{"compound": "bond scission of adsorbed BH2Br that gives BH2* and Br* on molybdenum (321)", "method": "r2SCAN+rVV10//rev-vdW-DF2", "remark": "not checked against measurements", "ΔE_r (each adsorbed species calculated separately) [eV]": -1.68}
{"compound": "Ru(0001) with its terrace covered by 1.0 Cl per nm²", "system": "etch step *RuO2 + *Cl → RuO2Cl(g) (the Ru is an adatom, and takes Cl from the terrace), 1.01 nm² surface cell", "method": "RPBE//r2SCAN+rVV10", "remark": "not checked against measurements; a structure isn't fully relaxed; its electronic state is in doubt", "surface reaction energy before product desorption [eV]": 1.01}